DFT results

According to r2SCAN+rVV10, a surface Al atom (bonded to 6 Ni and 3 Al, and to F of the adsorbate; 0.1 Å above the adsorbate-free surface's top heavy atom) beside reacted ClF3 (split into Cl (on Al and Ni) and 3 × F (on Al)) on NiAl(110) (clean surface) (areal coverage of 1.08 per square nanometer) (remark: other products may be lower) has a smallest bonded Al–Ni distance of 2.44 Å, a max. Al-Ni bond distance of 2.64 Å, a shortest Al-Al bond distance of 2.88 Å, a largest bonded Al–Al distance of 2.98 Å and an Al–F(ads) bond length of 1.84 Å.